First-principles data

| Crystal | Space group | System | Method | Remark | Result |
|---|---|---|---|---|---|
| FeC6N6H8O2 | C2/m, No. 12 | - | hybrid DFT (HSE06) | doubtful | calculated widest gap in the density of states around EF 3.226 eV |
| BiK3O4 | P-1, No. 2 | (110) surface, 7.6 Å film | DFT-PBEsol | - | calculated lowest direct bandgap 1.363 eV |
| Te4Ti3 | - | (110) thin film, about 7 Å thick | DFT (r2SCAN) | - | average DOS within approximately ±0.2 eV of the Fermi level 0.802 states/eV per atom |
| Ba3O9Ru2Zn | P-3m1, No. 164 | neutral Ru vacancy, 30-atom cell | DFT-PBEsol | - | average DOS within approximately ±0.4 eV of the Fermi level 0.626 states/eV per atom |
| CrO6Pd2 | - | neutral O vacancy (next to 1 Cr and 2 Pd) in a sheet, 27-atom cell | PBEsol+U | doubtful: the run may have ended in a false, metastable or unconverged electronic or spin state | VBM depth below vacuum 7.40 eV |
| Ga5AlAs5Sb | Cm | P substituting for Sb, 1 in 4 | hybrid DFT (HSE06) | - | calculated widest gap in the density of states around EF 1.426 eV; calculated E_LUMO − E_HOMO 1.426 eV |
| SnTe2Zn | P6_3mc, No. 186 | - | HSE06+D3(BJ) | - | calculated band gap 0.58 eV |
| As5Ga3In3Sb | Pmm2, No. 25 | Zn substituting for In (next to 4 As), 1 in 6 | hybrid DFT (HSE06) | doubtful | substitutional energy 0.66 eV |